| formula | space group | system | functional | remark | vacuum work function [eV] | lab value |
|---|---|---|---|---|---|---|
| Li2AgCd | - | (110) film, about 9 Å thick, with Cu for the outermost Ag | vdW-DF-C09 | - | 3.3 | - |
| ThSi2-type BaGe2 | I41/amd | (110) surface, 5.0 Å film | DFT-PBEsol | - | 2.8 | - |
| N3Ti2V | I4/mmm | (110)-oriented surface, 8.3 Å slab | r2SCAN+rVV10 | - | 3.1 | - |
| NbH | I4/mmm | (001) surface, 5.9 Å film | DFT-PBEsol | - | 3.9 | - |
| hafnium dioxide (HfO2) | - | neutral hafnium-site vacancy in a sheet, 36-atom host supercell | DFT-PBE | - | 8.0 | - |
| TiSb2 | I4/mcm | (101) surface, 4.3 Å film | DFT (LDA) | - | 4.8 | - |
| Ga6TiW | C2/m | (010)-oriented surface, 9.5 Å slab | DFT-r2SCAN | - | 4.5 | - |
| stannous oxide (SnO) | - | oxygen-site fluorine in a sheet, 5.56% F-doped | DFT-PBEsol | - | 2.8 | - |
| PtSiZr | Pnma | (010)-oriented surface, 7.8 Å slab | DFT-PBE | - | 4.4 | - |
| FeSi-type chromium monosilicide | - | (001)-oriented surface, 4.5 Å slab | DFT-r2SCAN | - | 4.6 | CrSi (P213): work function = 3.47 eV (298 K) |
| lutetium nickel borocarbide (LuNi2B2C) | I4/mmm | (100)-oriented surface, 5.1 Å slab | DFT-PBEsol | - | 4.3 | - |
| InBi | - | (100) film, about 12 Å thick, with Sb for the outermost Bi | DFT-PBE | - | 4.2 | - |
| copper (Cu) | - | (001) film, ≈7-Å-thick layer | PBE+D3(BJ) | - | 4.6 | - |
| InSc2 | - | (10-10) film, ≈9-Å-thick layer | revPBE | - | 3.6 | - |
| hcp Ru | P63/mmc | (10-10) surface, 7.0 Å film | DFT-PBEsol | - | 4.9 | work function = 4.6 eV (single crystal, (10-10) face, recommended from several methods) |
| B2 iron monoaluminide | - | (110)-oriented surface, 4.0 Å slab | DFT (LDA) | - | 4.6 | - |
| CGe3 | R3m | (11-20)-oriented surface, 5.4 Å slab | DFT (LDA) | - | 4.9 | - |
| CdSnTe3 | R3m | (11-20) surface, 6.6 Å film | DFT-PBE | - | 4.8 | - |
| ZrSnSe2S2 | P2/m | sheet, 1 layer | DFT (LDA) | doubtful | 6.2 | - |
| Al2Cu | P-3m1 | (11-20)-oriented surface, 4.3 Å slab | DFT-r2SCAN | doubtful | 4.3 | - |
| B2 CoFe | Pm-3m | (110) surface, 7.9 Å film | DFT-r2SCAN | - | 4.9 | - |
| TaNbAsP | Imm2 | (010) surface, 5.1 Å film | DFT-PBE | - | 4.4 | - |
| GaInSSe | - | neutral gallium-site vacancy in a sheet, 36-atom host supercell | DFT-r2SCAN | doubtful | 5.9 | - |
| ordered Zr0.5Ti0.5Se2 | - | selenium-site chlorine (next to 2 Ti and 1 Zr) in a sheet, substituted fraction x = 1/24 | DFT-r2SCAN | - | 5.3 | - |
| GaRu3 | P63/mmc | (0001)-oriented surface, 10.8 Å slab | DFT-PBEsol | - | 4.8 | - |
| L12 Pt3Zn | Pm-3m | (111)-oriented surface, 8.9 Å slab | DFT-r2SCAN | - | 5.2 | - |
| thallium bismuth ditelluride (TlBiTe2) | R-3m | (11-20)-oriented surface, 11.2 Å slab | revPBE | doubtful | 4.1 | - |
| CoCu2 | P-3m1 | (11-20) surface, 6.2 Å film | DFT-PBEsol | - | 4.6 | - |
| C4Si3Ta | P3m1 | (11-20)-oriented surface, 4.7 Å slab | DFT-r2SCAN | - | 4.4 | - |
| Fe2Ni3 | Immm | (001)-oriented surface, 12.6 Å slab | DFT-PBE | - | 4.5 | - |
| face-centered cubic elemental tin | - | (111)-oriented surface, 11.2 Å slab | DFT-r2SCAN | - | 4.2 | Sn (β (white), I41/amd): work function = 4.42 eV (photoelectric) |
| B11 AgZr | P4/nmm | (110)-oriented surface, 7.3 Å slab | rev-vdW-DF2 | - | 4.3 | - |